Calculated properties

compound & space group & system & functional & remark & result \\
\hline
MoPtZn & P4mm & - & DFT (PBEsol) & - & electronic DOS in a window of about ±0.2 eV centered on the Fermi energy 0.599 states/eV per atom; shear modulus (VRH average) 100.2 GPa; Hill-averaged Young's modulus 257.9 GPa; C$_{11}$ 452.8 GPa; C$_{12}$ 57.27 GPa; C$_{13}$ 146.3 GPa \\
D019 WIr$_3$ & - & - & mBEEF & - & E$_f$ -0.4 eV per atom \\
Co$_2$Al$_2$SnSi & Imma & - & DFT (PBEsol) & - & total magnetic moment per atom 0.1 μB/atom \\
ZnVAlO$_4$ & Imma & - & HISS & - & largest single-site spin moment (m$_{max}$) 1.661 μB \\
TiSi$_2$C$_3$ & P3m1 & - & PET-OMAD-S+D3(BJ) (machine-learned potential) & - & atomic volume 11 Å³/atom \\
BeZnTe$_2$ & Pmc2$_1$ & - & r²SCAN+D4 & doubtful: it includes the strain energy of another functional's geometry & total energy with respect to the P-4m2 structure -0.21 meV per atom \\
Rh2Al2Sn & P-3m1 & on the lattice of Rh2In2Sn & PET-OMat-S (machine-learned potential) & without LO-TO splitting & highest-frequency Γ mode without LO–TO splitting 217 1/cm \\
Cd$_4$ZnS$_2$Te$_3$ & R3m & - & DFT (PBEsol) & - & E$_f$ -0.5 eV per atom \\
W$_2$VMo$_3$Cr$_2$ & I4mm & - & hybrid DFT (HSE06) & - & atomic volume 14 Å³/atom \\
In$_2$AlGaNAs$_3$ & Cm & - & hybrid DFT (HSE06) & - & computed direct band gap 0.626 eV \\
IrGa & P6$_3$/mmc & - & DFT (r2SCAN) & - & average nearest-neighbor distance 2.515 Å; lattice parameter along the a axis 3.543 Å; cell length c 5.856 Å; average nearest-neighbor distance at the 6-coordinate Ga site 2.515 Å \\
In$_5$PAs$_3$Sb & Imm2 & - & PET-OMAD-S (machine-learned potential) & without LO-TO splitting & highest-frequency Γ mode without LO–TO splitting 291 1/cm \\